Calculated properties

Within PBEsol, trigonal VNbP2 (space group P-3m1) is found to have a formation energy from the elements of -1.0 eV atom⁻¹.

Within HISS+SOC, tetragonal Ba2RuZnN (space group P4/mmm) is found to have a DOS within ~0.2 eV of EF of 0.490 states/eV per atom.

hexagonal ZrCu2Ga (space group P63/mmc) was studied in PBEsol, where its resistivity ρ at 300 K equals 34 micro-ohm cm.

Within r2SCAN, orthorhombic LaAg3Al2 (space group Cmmm) (remark: doubtful: the k-mesh, or the interpolation on it, may be too coarse) is found to have a lattice parameter a of 5.500 Å and a unit-cell edge length b of 9.775 Å.

Within PET-MAD-S 1.6 (machine-learned potential), orthorhombic Nb3Ru (space group Immm) is found to have a formation energy from the elements of -0.2 eV atom⁻¹.

Within PBEsol, In2SnS (space group I-42d) is found to have a V/N of 31 Å^3/atom.

Within EAM (force field), orthorhombic CoPd5 (space group Cmmm) is found to have a V/N of 14 Å^3/atom.

Within MACE-MPA-0 (machine-learned potential), monoclinic NiAuBi3 (space group P21/m) (+6.75% shear deformation between [010] and [001]) is found to have a min. optical phonon freq. at Γ (imag. as negative) of 29.54 1/cm.

Within LAK, tetragonal CaPd2P2 (space group P4/mmm) is found to have a calculated VBM–CBM gap of 0.0 eV. In experiments on CaPd2P2 (ThCr2Si2 type, I4/mmm), the band gap is 0 eV (a metal, no gap).

TaZnAl2 (space group I-4m2) was studied in PBEsol, where its ρ0λ averaged over transport directions equals 15.36 10⁻¹⁶ Ω m², its ρλ perpendicular to the c-axis equals 15.70 10⁻¹⁶ Ω m², its c-axis resistivity scaling figure of merit (ρ0λ) equals 14.71 10⁻¹⁶ Ω m², its ν_VRH equals 0.233, its polycrystalline P-wave velocity equals 5.597 km/s and its shear sound speed (polycrystalline) equals 3.304 km/s.

Within rev-vdW-DF2, monoclinic ordered Ni5Sn0.5Ge0.5 (space group C2/m) is found to have a net spin moment of 0.1 Bohr magnetons per atom.

Within PBEsol, monoclinic Cs3At2IBr3Cl3 (space group Cm) is found to have a V/N of 37 Å^3/atom.

Within rVV10, trigonal InPCl6 (space group P312) is found to have an electron effective mass m* of 0.65 m_e.

tetragonal GaBP2 (space group P-4m2) (uniaxially strained by -1.6% along [100]) was studied in HSE06, where its calculated direct band gap equals 1.334 eV.

trigonal Ga3Al3N5As (space group P3m1) was studied in WC, where its DOS within ~0.4 eV of EF equals 0.129 states/eV per atom.

Within HSE03, BaLaZn2Ge2 (space group P-3m1) is found to have a calculated VBM–CBM gap of 0.0 eV.

Within r2SCAN, tetragonal LaAgOSe (space group P4/nmm) (under uniaxial strain of +2% in the [001] direction, other dimensions fixed) is found to have an E_strain of 2.150 meV per atom and a uniaxial stress σ (positive in tension) of 1.695 GPa.

orthorhombic Ca2In2I5Cl (space group Amm2) was studied in r2SCAN, where its formation energy from the elements equals -1.6 eV atom⁻¹.

Within r2SCAN+rVV10, triclinic MnPtO4 (space group P-1) is found to have a V/N of 11 Å^3/atom.

tetragonal Lu2ZrRh (space group P4/mmm) was studied in LDA (remark: doubtful: it includes the strain energy of another functional's geometry), where its formation energy from the elements equals -0.4 eV atom⁻¹.

AuAlS2 (space group R-3m) (-1% biaxial strain in the (0001) plane) was studied in PBEsol, where its E_strain equals 1.669 meV per atom and its mean in-plane stress (negative in compression) equals -1.411 GPa.

Within HSE06+D3, trigonal TiAs2O6ClF (space group P3) is found to have a V/N of 17 Å^3/atom.

Within r2SCAN-L, Ti2HfMoC4 (space group P2/m) (remark: doubtful: it includes the strain energy of another functional's geometry) is found to have a formation energy from the elements of -0.8 eV atom⁻¹.

Within LDA, tetragonal ordered BeSe0.4Te0.6 (space group I-4m2) is found to have a V/N of 19 Å^3/atom.